First-principles data

Task: estimate the BLYP result for Mn₃Pt₁₂Ga intermetallic (space group P4/mmm).
Answer: density of states within about 0.4 eV of the Fermi level 0.748 states/eV per atom, spin polarisation near the Fermi level 27.49 % and largest spin moment on one atom 3.628 μB

Task: estimate the HSE06 result for a (100) slab of Na₃BrI₂ (space group Immm) (11.0 Å thick layer).
Answer: theoretical band gap 4.24 eV

Task: estimate the r2SCANh result for a Bi-for-Sn substitution (Bi_Sn) in cadmium gallium tin arsenide CdGa₂SnAs₄ (space group I4̄2m) (1 out of 5) (remark: doubtful).
Answer: net spin moment of the cell 1 μB

Q: What does r2SCAN give for La2Ru3RhGe4 (space group P-4m2)?
A: The density of states within about 0.4 eV of the Fermi level is 0.428 states/eV per atom.

Q: What does r2SCAN give for a Rh-for-Cu substitution (Rh_Cu) in L12 AuCu₃ (4.17% Rh substitution)?
A: The density of states within about 0.4 eV of the Fermi level is 0.299 states/eV per atom.

Q: What does r2SCAN give for GeSi₇C₇Sn (space group Pmm2)?
A: The lattice constant a is 3.136 Å, the lattice constant b is 6.622 Å and the lattice constant c is 9.201 Å.

Q: What does HSE06 give for a Zr-for-Ti substitution (Zr_Ti) in titanium boride TiB₂ (space group P3̄m1) (1 out of 18)?
A: The substitution energy is 0.72 eV.

Q: What does r2SCAN give for a neutral Sc vacancy (V_Sc) (site 1 of 2) in Sc₄SnC₂Sb (space group P6̄m2) (32-atom cell, μi = μi(pure element)) (remark: doubtful)?
A: The formation energy is 4.98 eV.

Q: What does r2SCAN give for a neutral Sb vacancy in Ga4PAs2Sb (space group Amm2) (32-atom cell, from the pure elements)?
A: The formation energy is 2.38 eV.

Task: estimate the r2SCAN+D4 result for S substituting for P in K3InP2 (space group C2/c) (1 in 8).
Answer: substitution energy -0.74 eV

Task: estimate the r2SCAN+D4 result for neutral antisite In on the Al sublattice (In_Al) (site 3 of 3) in indium aluminum arsenide In₂Al₃As₅ (space group Cm) (30-atom cell, μi = μi(pure element)) (remark: doubtful: it includes the strain energy of another functional's geometry).
Answer: formation energy 0.46 eV

Task: estimate the HSE06 result for Ti2Ta2Ge3Si5 (space group C2).
Answer: density of states within about 0.4 eV of the Fermi level 0.248 states/eV per atom

Q: What does HSE06+D3(BJ) give for a neutral I vacancy (Vac_I) in magnesium vanadium iodide Mg₂VI₆ (space group P3̄1m) (cell size N_atoms = 27)?
A: The theoretical gap between filled and empty levels is 1.237 eV, the net spin moment of the cell is 10 μB and the largest spin moment on one atom is 3.107 μB.

Q: What does HSE06 give for BaPbSr₂Hf₂S₈ (space group Amm2)?
A: The mean distance from Pb to its 9 nearest neighbours is 3.386 Å.

Task: estimate the PBEsol result for a (110) film of W2Mo3 (about 9 Å thick, with Co for the outermost Mo).
Answer: magnetic moment 0.06 μB/atom

Q: What does PBEsol give for a (100) slab of Ti₂NbPd₈ intermetallic (space group C2/m) (13.2 Å thick layer)?
A: The work function is 3.71 eV.

Q: What does r2SCAN give for neutral interstitial B (Bᵢ) in Y₃In₄ intermetallic (space group R3̄) (cell size N_atoms = 28)?
A: The density of states within about 0.4 eV of the Fermi level is 0.572 states/eV per atom.

Task: estimate the SevenNet-l3i5+D3(BJ) (machine-learned potential) result for a neutral Se vacancy (V_Se) (site 2 of 2) in potassium bismuth selenide KBiSe₂ (space group R3m) (28-atom cell, μi = μi(pure element)).
Answer: formation energy 1.91 eV

Q: What does HSE06 give for a (010) slab of RbGeF₂Cl (space group P2₁/m) (9.0 Å thick layer)?
A: The theoretical smallest direct gap is 4.747 eV.

Task: estimate the HSE06 result for the lanthanum scandium rhodium phosphide La₂ScRh₄P₃ (space group P4̄m2).
Answer: density of states within about 0.4 eV of the Fermi level 0.359 states/eV per atom

Q: What does vdW-DF3-opt1 give for neutral interstitial Sb (Sbᵢ) in In₃Al₃As₄Sb₂ (space group Cm) (36-atom cell, μi = μi(pure element)) (remark: doubtful: it includes the strain energy of another functional's geometry)?
A: The formation energy is 2.74 eV.

Q: What does mBEEF give for a neutral Si vacancy in Cs2SiH6 (space group Fm-3m) (36-atom cell)?
A: The theoretical widest gap near the Fermi level is 2.304 eV and the theoretical gap between filled and empty levels is 2.304 eV.

Task: estimate the rMS-RPBEl result for a (001) slab of Ba₃Pd₃Cu intermetallic (space group C2/m) (14.9 Å thick layer).
Answer: density of states within about 0.2 eV of the Fermi level 0.317 states/eV per atom

Task: estimate the PET-MAD-S 1.6 (machine-learned potential) result for a Cd-for-Bi substitution (Cd_Bi) in Sc₄C₂Bi (space group R3̄m) (1 out of 4).
Answer: substitution energy 0.46 eV